Calculated properties

At the r2SCAN level, Ba2AgAl4Ge3 in #115 shows a resistivity–mean free path product along the worst axis of 97.5 ×10⁻¹⁶ Ω m².
At the r2SCAN level, IrAu2Zn5 in I4/mmm shows a bulk modulus B of 149 GPa.
At the r2SCAN shifted to the HSE06 gap level, LuPO4 in I41/a shows a no(589 nm) of 1.84 and a nc(589 nm) of 1.83. Measurements on LuPO4 (I41/amd) find a refractive index of 1.675 (at 589 nm, in the basal plane) and a refractive index of 1.855 (at 589 nm, along c).
At the r2SCAN level, Zr10Sn3Sb3 in #189 shows a g(EF) of 0.61 per eV per atom.
According to r2SCAN+U+rVV10, Rb3Co2Br8 in R-3m has a ħω_p of 1.10 eV, a square root of the mean-square Fermi velocity of 1.53 ×10⁵ m/s, a resistivity–mean free path product (ρλ) of 71.4 ×10⁻¹⁶ Ω m², a minimum unscreened plasma frequency of 0.17 eV, a largest intraband plasma frequency of 1.34 eV and an electrical resistivity times electron mean free path (ρ·λ) for transport along the best axis of 48.3 ×10⁻¹⁶ Ω m².
According to r2SCAN+rVV10, C11H13CuN5O4 in #2 has a formation enthalpy of -0.32 eV per atom.
At the r2SCAN level, La2Cu3Ga in Fmmm shows a L* value of 81, a CIELAB a* (+ red, − green) of 6, a CIELAB b* (+ yellow, − blue) of 14 and a chroma in the CIE L*a*b* colour space of 15.
According to r2SCAN, V3Mn4Fe in #123 has an avg. Bader charge (V) of 0.60 e, an avg. Bader charge (Mn) of -0.40 e and an avg. Bader charge (Fe) of -0.21 e.
According to r2SCAN, Rh2CuZn6 in #12 has a ħω_p of 5.55 eV, a square root of the mean-square Fermi velocity of 6.85 ×10⁵ m/s, a resistivity–mean free path product (ρλ) of 11.4 ×10⁻¹⁶ Ω m², a minimum unscreened plasma frequency of 4.83 eV, a largest intraband plasma frequency of 6.06 eV and an electrical resistivity times electron mean free path (ρ·λ) for transport along the best axis of 9.59 ×10⁻¹⁶ Ω m².
According to r2SCAN shifted to the HSE06 gap+SOC, Cs2KAt3 in #164 has a direct-transition absorption onset at α = 1 × 10⁴ cm⁻¹ of 3.22 eV, a calculated offset of the absorption onset above the band gap of 0.02 eV, a direct-transition absorption onset at α = 10 × 10⁴ cm⁻¹ of 4.26 eV, a direct-transition absorption coefficient α(589 nm) of 0.00 per μm and an ideal solar conversion efficiency of a 0.5 micron thick PV cell without phonon-assisted absorption of 2.6 %.
According to r2SCAN, Ti5Si2Bi2 in Cmce has a resistivity–mean free path product along the worst axis of 32.3 ×10⁻¹⁶ Ω m².
At the r2SCAN level, ZrMnAs in #189 shows a Zr 4d partial density of states at the Fermi level per eV per Zr atom of 0.70, a Mn 3d partial density of states at the Fermi level per eV per Mn atom of 0.60, an As 4s partial density of states at the Fermi level per eV per As atom of 0.008 and an As 4p partial density of states at the Fermi level per eV per As atom of 0.071.